rhombohedral GeBi2Te4 [R-3m] by rev-vdW-DF2 → hole effective mass mh* harmonically averaged over directions 0.084 m_e
monoclinic Hf2ZrS2Se4 [Cm], two-dimensional (2D) nanosheet, 2-layer-thick film by rev-vdW-DF2 → hole effective mass mh* harmonically averaged over directions 0.187 m_e